DFT results

| compound | space group | system | lab value | theory | result |
|---|---|---|---|---|---|
| 3C-SiC | F-43m | +0.5% biaxial strain in the (001) plane | unstrained SiC (zincblende, F-43m): static permittivity 9.72 (low frequency) | DFT-PBE | static permittivity 10.4 |
| tetragonal perovskite barium titanate | - | uniaxial strain ∥ [001]: -1.5% | BaTiO3 (P4mm): band gap 3.2 eV (undoped) | DFT-PBE | computed band gap 1.76 eV |